Simulation summary

In4AlGa5As8Bi2 in C2 by hybrid DFT (HSE06) (remark: doubtful: it includes the strain energy of another functional's geometry) -> energy of mixing from In2Al3As4Bi and In2Ga3As4Bi in the I-4m2 structure 4.955 meV/atom